Crystal & Symmetry & Case & Method & Remark & Result \\
\hline
O vacancy near the interface between amorphous Al$_2$O$_3$ and monolayer WSe$_2$, Al$_2$O$_3$ on top & - & 1.7 Å deep in amorphous Al$_2$O$_3$ from interface 1, site coordinated to 3 Al, E$_F$ = 0 measured from the VBM of 1L WSe$_2$, molecular O$_2$ reference & HISS & one site in one model; not converged with the cell's size; a lower structure may be missing; not checked against measurements & formation energy for a defect charge of +2 5.12 eV \\
reaction TiCpCl3* → TiCl3* + (Cp)* on Al-terminated γ-TiAl(110) precovered with 19.0 Ti per nm² & - & supercell area of 1.37 nm² & RPBE//rev-vdW-DF2 & the barrier may be far too high, as the path may not begin at the reactant's lowest pose; the surface itself rearranges; the layer rearranges into a lower form than its reference; the path may rise further; only an estimate, as no saddle converged & apparent activation barrier, referenced to the gas-phase reactant -3.55 eV \\
SrTiO$_3$ (amorphous) & - & reaction Sr-O + H2 → Sr-H + H-O of one molecule with one Sr-O bond, single typical site, bond length 2.36 Å, first shell of target Sr: 8 O, of leaving O: 1 Ti and 3 Sr, angles to the bond at O: 102°, 110°, 118° & PBE0-D3(BJ) on r2SCAN+rVV10 geometries & the same calculation in r2SCAN+rVV10 missed its lab check on reaction energies; a learned potential made the glass; other bonds change too; the search is unsure in glasses with a metal; reducing the cations instead may be far more favourable; the attacked bond doesn't fully break & net reaction energy E$_{rxn}$ (reference: molecule in vacuum and empty glass matrix, negative values favorable) 1.26 eV \\
AlP & F$\bar{4}$3m & cleavage on the (100) plane, fracture surfaces ending in Al and P layers respectively, originally 1.37 Å apart & DFT-r2SCAN & - & decohesion energy without relaxation at a separation of 0.15 Å beyond the equilibrium interplanar spacing 0.092 J/m²; decohesion energy without relaxation at a separation of 0.3 Å beyond the equilibrium interplanar spacing 0.345 J/m²; decohesion energy without relaxation at a separation of 0.45 Å beyond the equilibrium interplanar spacing 0.725 J/m²; decohesion energy without relaxation at a separation of 0.6 Å beyond the equilibrium interplanar spacing 1.193 J/m²; decohesion energy without relaxation at a separation of 0.76 Å beyond the equilibrium interplanar spacing 1.749 J/m²; decohesion energy without relaxation at a separation of 0.8 Å beyond the equilibrium interplanar spacing 1.889 J/m² \\
GeSe$_2$ (amorphous) & - & reaction Ge-Se + HCl → Ge-Cl + H-Se of one molecule with one Ge-Se bond, one bond chosen as representative, 2.35 Å long, coordination 4 Se at the attacked Ge and 2 Ge at the leaving Se, angle at that Se 107° & transition-state theory on r2SCAN+rVV10 & not checked against measurements; a learned potential made the glass; the highest of 2 saddles; no tunnelling or back reaction & log₁₀ A (pre-exponential factor A in s⁻¹, with zero-point correction, 25 °C) 13.4; log₁₀ k (k in s⁻¹, from the reactant complex, 400 °C) 6.8; log₁₀ k$_{eff}$ (effective rate per bond in s⁻¹, equilibrium with 1 bar gas, 400 °C) -2.9; log₁₀ A (pre-exponential factor A in s⁻¹, with zero-point correction, 400 °C) 13.1; log₁₀ k (k in s⁻¹, from the reactant complex, 900 °C) 9.4; log₁₀ k$_{eff}$ (effective rate per bond in s⁻¹, equilibrium with 1 bar gas, 900 °C) 0.9 \\
an extra Au atom in amorphous NbN & - & relaxed from the largest voids, mean over sites & RPBE on r2SCAN geometries & the same calculation in r2SCAN missed its lab check; a learned potential made the glass; the glass settled further at some sites; single hops understate the barrier to diffusion & minimum migration energy for one hop 2.10 eV; solution energy at the saddle point of the lowest-barrier hop, relative to bulk Au 3.70 eV \\
4H-SiC & - & complex of Al replacing Si and Cl replacing C, 4H polytype, charge +1, spin 1/2, on the hexagonal site of C and the hexagonal site of Si, about Cs symmetry, nucleus: Si with 4 C at 1.89 to 1.91 Å and 1 Si at 2.64 Å, 2.64 Å from the atom with the most spin & DD-PBE0 on HSE06 geometries & - & site spin magnetisation (Voronoi-cell integration) 0.051 electrons \\
the gas-phase protolysis MoH2(EtCp)2 + HCl → MoH(EtCp)2Cl + H2 & - & - & ωB97M-V//ωB97X-D3(BJ) & this method missed its lab check on activation energies & H(TS) − H(separated reactants) at 298 K on the singlet (S = 0) surface 103.5 kJ mol⁻¹ \\
p(2×2) buckled-dimer reconstruction of clean Ge(100) & - & band of the N-C stretch of CH3 bonded to N (mixed with the rock of CH3 bonded to N; N-C stretch of CH2 bonded to C and N; the 2nd highest in wavenumber of 3 such; one mode per cell) at the reacting site after the step Hf(NEtMe)4 → Hf(NEtMe)3* + NEtMe*, 1.3 nm² surface cell & r2SCAN+rVV10 & the product may have lower forms & ω$_{harm}$ 1131 cm⁻¹ \\
a single Ge adatom on bare wurtzite ZnO(10-10) & - & - & r2SCAN+rVV10 & not checked against measurements; a lower site may have been missed; the adatom is metastable, as it's lower once it enters or rearranges the surface & adsorption energy relative to the free atom (negative = bound) -2.705 eV \\
second transition state in the aqueous cleavage of the Si-O bond of SiF3-OSn(OH)3 (a cluster model of a silicate of Sn) by HF2⁻ & - & 3 further explicit waters, etchant at 1 mol/L, associative path; at this point: 2 H transfers & ωB97M-V/SMD//B3LYP-D4 & - & Si-O Wiberg bond order (bond to the leaving group) 0.69; IAO-derived charge of the silicon center 2.04 e; IAO charge on the leaving O -0.93 e \\
amorphous Ga-Zn oxide (Ga:Zn = 5:1) & - & Zn atom (bonded to 5 O at 1.94 to 2.43 Å), defect-free, quenched sample 5 & DFT-r2SCAN & such values missed their lab check; a learned potential made the glass & C_Q (e²qQ/h) of ⁶⁷Zn 20.9 MHz; EFG asymmetry parameter η 0.79 \\
pristine Ru(0001) & - & Si atom (bonded to 4 Br) of intact adsorbed SiBr4, adsorption density 0.99 nm⁻² & PBEsol ΔSCF on r2SCAN+rVV10 geometries & not checked against measurements; at best metastable, as a reacted form is lower & Si 2p3/2 BE shift from Si with 4 bonded Br neighbors in SiBr$_4$ vapor (WF of the adsorbate-free surface added) -2.66 eV \\
amorphous Ga-Zn-O with Ga:Zn = 1:5 & - & Ga atom (bonded to 4 O; 2.37 Å from the defect) at an O vacancy holding one H (charge -1; as H on metal; the missing O was bonded to 1 Ga and 3 Zn; nearest metals Ga at 1.6 Å, Zn at 1.7 Å, Zn at 2.1 Å, Zn at 2.2 Å and Zn at 3.0 Å) & DFT-r2SCAN & not checked against measurements; a learned potential made the glass; it may ionize in a larger cell; metals trap two of the electrons, and in HSE06 such forms are almost never as stable as charge +1; without the cell's charged background, about 0.2 eV higher per unit of positive charge; with the core hole its sign may differ & initial-state ΔBE(Ga 1s) vs. the Ga mean in the defect-free film 0.44 eV; initial-state chemical shift of the Ga 1s XPS binding energy from the same atom's defect-free value -0.02 eV \\
formation of ring-opened SiHOC(CF$_3$)(CHC(CF$_3$)(O))* from cyclo[C(CF$_3$)CHC(CF$_3$)OSiHO]* on Ir(111) & - & - & optB88-vdW//rev-vdW-DF2 & the same calculation in rev-vdW-DF2 missed its lab check & activation barrier relative to the adsorbed reactant 0.79 eV \\
Al(C$_2$H$_5$)$_3$/Al$_3$Ta(110) (Al termination, C$_2$H$_5$ precoverage 5.0 nm⁻²) & - & supercell area of 1.4 nm² & rev-vdW-DF2 & it may split as it lands & net QTAIM charge on the adsorbate 0.00 e; adsorbate-induced work function change 0.15 eV; highest unscaled harmonic adsorbate frequency ω$_{max}$ 2985 cm⁻¹ \\
a free-standing (110) film of 8 cation layers cut from monoclinic (P21/c) Hf0.5Zr0.5O2 & - & Hf and Zr in alternate planes, with 1 × (3 O replaced by 2 N) on each face per 38 Å² cell & r2SCAN+rVV10 & not checked against measurements & average bond length of 2-fold coordinated O at the surface with the higher vacuum level 2.06 Å; average Bader charge of 2-fold cation-coordinated oxygen at the higher-vacuum-level surface -1.36 e; average bond length of 3-fold coordinated O at the surface with the higher vacuum level 2.13 Å; average Bader charge of 3-fold cation-coordinated oxygen at the higher-vacuum-level surface -1.32 e \\
w-BeO:Mg with Mg at 4.17% of cation sites & - & stress-free, single Be$_{46}$Mg$_2$O$_{48}$ special quasirandom structure, lowest-barrier path found without constraints for polarization reversal in 48 formula units & DFT (LDA) & not checked against measurements & activation barrier for ferroelectric switching 56.6 meV per formula unit \\
amorphous Ga-Zn-O with Ga:Zn = 2:1 & - & O atom (bonded to 1 Ga and 2 Zn; 1.60 Å from the defect) at an O vacancy holding two H (charge +2; as one H on metal and a hydroxyl; the missing O was bonded to 2 Ga and 2 Zn; nearest metals Ga at 1.7 Å, Ga at 2.3 Å, Zn at 2.4 Å, Zn at 2.5 Å and Ga at 3.5 Å) & DFT-r2SCAN & not checked against measurements; a learned potential made the glass; without the cell's charged background, about 0.2 eV higher per unit of positive charge; with the core hole its sign may differ & initial-state ΔBE(O 1s) vs. the O mean in the defect-free film -0.42 eV; initial-state chemical shift of the O 1s XPS binding energy from the same atom's defect-free value 0.69 eV \\
LaCl3(10-10) & - & reaction La* + 3 Cl* + 2 CF3COOH(g) → La vacancy + LaCl(CF3COO)2(g) + 2 HCl(g) at a top La atom (originally bonded to 8 Cl), 1.96 nm² cell & ωB97M-V//r2SCAN+rVV10 & r2SCAN+rVV10 missed its lab check on which materials etch & ΔE$_{rxn}$ per atom removed (overall reaction) 4.94 eV \\
bare Mo(110) & - & band of the antisymmetric deformation of CH3 bonded to three Mo (the higher in wavenumber of 2 such; one mode per cell) at the reacting site after the step OMe* → O* + CH3* (earlier: OMe is adsorbed alone), 1.1 nm² cell & r2SCAN+rVV10 & not checked against measurements; the product may have lower forms & I$_{IR}$ per cell (E ⊥ surface) 0.0 km/mol \\
amorphous phase of In-Ga-Zn-O with 1:3:2 cation stoichiometry & - & Ga atom (bonded to 6 O; to 5 O without the defect; 2.40 Å from the defect) at interstitial H (charge -1; as a hydroxyl; nearest metals Ga at 2.4 Å, Zn at 2.5 Å, In at 2.6 Å, Zn at 2.8 Å and Zn at 2.8 Å) & HSE06 on r2SCAN geometries & such values missed their lab check; a learned potential made the glass; metals trap two of the electrons, and in HSE06 such forms are almost never as stable as charge +1 & C_Q(⁷¹Ga) -13.2 MHz \\
gas-phase dissociative ionization e⁻ + Nb(O)Et3 → NbEt3⁺ + O + 2 e⁻ & - & - & PBE0-D3(BJ)//ωB97X-D3(BJ) & not checked against measurements & minimum energy thermochemically required for the reaction at 0 K 13.02 eV \\
bare, unpassivated (110) InP & - & N atom (bonded to 2 C, and to In of the surface) of intact adsorbed pyridine, adsorption density 0.68 nm⁻² & r2SCAN ΔSCF on r2SCAN+rVV10 geometries & not checked against measurements & initial-state part of the N 1s shift (relative to N bonded to 2 C in gaseous pyridine) 2.33 eV \\
Si–H oxidation reaction between SiH(OH)$_2$-H and CH3C(O)OOH in water & - & with 3 extra water molecules treated explicitly, 1 mol L⁻¹ etchant, oxidation via a multistep mechanism & r2SCAN-D4/SMD//B3LYP-D4 & this method missed its lab check; the change with temperature is unreliable & log₁₀(k$_{TST}$/s⁻¹) per bond (80 °C, [etchant] = 1 M) 3.3 \\
bare β-Si3N4(10-10) & - & surface Si atom (bonded to 4 N; 0.6 Å below the adsorbate-free surface's top heavy atom; one of 3 alike) beside intact adsorbed EtOH, coverage 0.76 per nm² & HSE06 ΔSCF on r2SCAN+rVV10 geometries & its lab check passed, but had no case like this; a bond of the surface opens & Si 2p3/2 core-level binding energy (CLBE, from the surface's pre-adsorption vacuum level, aligned to one measured peak) 108.43 eV; Si 2p3/2 chemical shift referenced to the substrate's own Si 2p3/2 line 0.99 eV \\
α-cristobalite SiO$_2$(101) slab bearing 4.9 single silanols (≡Si-OH) per square nanometer of surface & - & band of the bend of OH bonded to Al and Si (the higher in wavenumber of 2 such; one mode per cell) at the reacting site after the step O-SiMe3* + AlMe3 → O-AlMe2* + SiMe4 (earlier: SiMe3(NMe2) binds at O-H and loses NMe2 as HNMe2), 1.6 nm² surface cell & r2SCAN+rVV10 & such values missed their lab check in r2SCAN+rVV10; the product may have lower forms & ω$_{harm}$ 1172 cm⁻¹ \\
amorphous In-Ga-Zn oxide (In:Ga:Zn = 2:1:3) & - & Ga atom (bonded to 4 O at 1.82 to 1.90 Å), defect-free, quenched sample 4 & DFT-r2SCAN & such values missed their lab check; a learned potential made the glass; the sign means little, as η is near 1 & C_Q(⁷¹Ga) 14.0 MHz; EFG asymmetry parameter η 0.92 \\
fluorine-passivated α-Al$_2$O$_3$(0001) with 10.2 fluorine atoms per nm² & - & reaction Al(THF)* + 3 F* → Al vacancy + AlF3(THF)(g) at a top Al atom (originally bonded to 3 F and 3 O), rebuilt surface geometry, in-plane cell area 1.37 nm² & RPBE//r2SCAN+rVV10 & not checked against measurements; the surface has many rebuilt forms, and lower ones may exist & E$_{des}$ of the etch product 2.74 eV \\
hydroxylated monoclinic ZrO$_2$($\bar{1}$11) surface (4.5 bridging OH/nm²) & - & surface O atom (bonded to 3 Zr, and to B of the adsorbate; 0.8 Å below the adsorbate-free surface's top heavy atom) beside intact adsorbed BCl3, adsorption density 0.75 nm⁻² & r2SCAN ΔSCF on r2SCAN+rVV10 geometries & its lab check passed, but had no case like this; a bond of the surface opens & O 1s core-level binding energy (CLBE, from the surface's pre-adsorption vacuum level, aligned to one measured peak) 536.31 eV; O 1s chemical shift referenced to the substrate's own O 1s line 1.65 eV; O 1s BE shift from the substrate line (initial-state part only) 1.03 eV; ΔBE_final(O 1s) vs. substrate peak 0.62 eV \\
Ge-substituted GaSb (F-43m, 3.12% Ge occupancy on the Sb site, 5.5×10²⁰ cm⁻³) & - & ordered neutral dopants, r2SCAN+rVV10 lattice parameters of the pristine host, spin-orbit coupling neglected & DFT-r2SCAN & the same calculation in HSE06 missed its lab check & calculated energy gap change due to doping, between the band edges of host character -0.033 eV \\
aqueous-phase ligand substitution [Bi(CH$_3$N$_5$)(OH)(H$_2$O)$_5$]²⁺ + CH$_2$N$_5$⁻ → [Bi(CH$_3$N$_5$)$_2$(OH)$_2$(H$_2$O)]⁺ + 3 H$_2$O & - & ligand, in any protonation state: 5-aminotetrazolate & LC-ωPBE-D3(BJ)/SMD//B3LYP-D4 with no outer waters & the same calculation in ωB97M-V/SMD missed its lab check; the method's mean absolute error on like measurements is 10.4 log units & log₁₀ K$_{bind}$ (25 °C) 11.3 \\